gallium(III) nitride, B-for-Ga substitution adjacent to a vacant N site, total spin moment of 1 μB in the +2 charge state and 0 μB in the +1 charge state, with a metastable structure in the +1 charge state by DD-r²SCAN (remark: one charge is never the lowest (negative U); such values missed their lab check) → vertical transition energy for radiative electron capture, initial charge state +2 1.68 eV, vertical optical transition energy for electron ionization at q = +1 3.68 eV, Franck-Condon photoionization energy for hole release from charge +2 2.01 eV
low quartz (silicon dioxide), vacant Si site adjacent to an interstitial H atom, μ_tot(q = +1) = 2 μB, μ_tot(q = 0) = 1 μB by HISS (remark: such values missed their lab check) → vertical transition energy for radiative electron capture, initial charge state +1 1.63 eV, vertical optical transition energy for electron ionization at q = 0 8.84 eV, vertical emission energy for radiative hole capture at charge state 0 0.13 eV, Franck-Condon photoionization energy for hole release from charge +1 7.35 eV
rutile titania, Pt-for-Ti substitution, μ_tot(q = -1) = 1 μB, μ_tot(q = -2) = 0 μB by HISS (remark: the spin is unsure; a lower electronic state was found; depends on the cell's size; the host also self-traps holes; such values missed their lab check) → vertical emission energy for radiative hole capture at charge state -2 3.39 eV
3C-silicon carbide, Co-for-Si substitution, μ_tot(q = +1) = 0 μB, μ_tot(q = 0) = 1 μB by DFT-HSE06 (remark: a lower electronic state was found; such energies were too low in their lab check) → vertical transition energy for radiative electron capture, initial charge state +1 0.85 eV, vertical optical transition energy for electron ionization at q = 0 1.68 eV, vertical emission energy for radiative hole capture at charge state 0 0.55 eV, Franck-Condon photoionization energy for hole release from charge +1 1.38 eV
alpha-aluminum oxide, Ge-for-Al substitution adjacent to a vacant O site, total spin moment of 0 μB in the +3 charge state and 1 μB in the +2 charge state, with a metastable structure in the +3 charge state by HISS (remark: one charge is never the lowest (negative U); the pair isn't bound at some charges; such values missed their lab check) → vertical transition energy for radiative electron capture, initial charge state +3 4.57 eV, vertical optical transition energy for electron ionization at q = +2 8.31 eV, vertical emission energy for radiative hole capture at charge state +2 1.13 eV, Franck-Condon photoionization energy for hole release from charge +3 4.87 eV
beta-gallium(III) oxide, Au-for-Ga substitution, at the Ga site with 6 O neighbors (average distance 2.00 Å), spin moment 0 μB in the 0 charge state and 1 μB in the -1 charge state by HISS (remark: the host also self-traps holes; such values missed their lab check) → vertical emission energy for radiative hole capture at charge state -1 2.29 eV, Franck-Condon photoionization energy for hole release from charge 0 5.35 eV
bixbyite In2O3 in Ia-3, Zn on In's site, on the In site with 6 O neighbours at a mean 2.19 Å, net spin 1 μB at charge 0 and 0 μB at charge -1, in a metastable form at charge 0 by HISS (remark: the same atoms are lower as another defect; the host also self-traps holes; such values missed their lab check) → vertical emission energy for radiative hole capture at charge state -1 0.29 eV, Franck-Condon photoionization energy for hole release from charge 0 2.75 eV
magnesia, C-for-O substitution, μ_tot(q = +1) = 3 μB, μ_tot(q = 0) = 2 μB by DD-r²SCAN (remark: such values missed their lab check) → vertical transition energy for radiative electron capture, initial charge state +1 3.67 eV, vertical optical transition energy for electron ionization at q = 0 6.25 eV, vertical emission energy for radiative hole capture at charge state 0 2.37 eV, Franck-Condon photoionization energy for hole release from charge +1 4.95 eV
ordered Hf0.5Zr0.5O2 in #7, Y-for-Zr substitution adjacent to an interstitial H atom, μ_tot(q = 0) = 0 μB, μ_tot(q = -1) = 1 μB by DFT-HSE06 (remark: one charge is never the lowest (negative U); the host also self-traps holes; such energies were too low in their lab check) → vertical emission energy for radiative hole capture at charge state -1 4.23 eV